Calculated properties

With DD-RSH-CAM, we obtain for Cd on Li's site in ferroelectric LiNbO3 in R3c (remark: a further charge may be stable; this method missed its lab check) a highest stable charge state of 1 e and a lower end of the stable charge-state range of 0.00 e.
Calculations on Ta on In's site in InAlP2 in P-4m2 with DD-RSH-CAM yield a highest stable charge state of 2 e.